First-principles data

Within r2SCAN+rVV10//rev-vdW-DF2, solid Sr(C5Me5)2(C4H10O) (C4H10O has SMILES CCOCC) (molecular crystal, space group P212121, 4 formula units per primitive cell, an ordered model of a disordered crystal) (remark: the same calculation in rev-vdW-DF2 missed its lab check on differences between like compounds) is found to have a static sublimation energy (no vibrations) of 151.3 kJ/mol and a sublimation enthalpy at 298 K (estimated as the static energy minus 2RT) of 146.3 kJ/mol.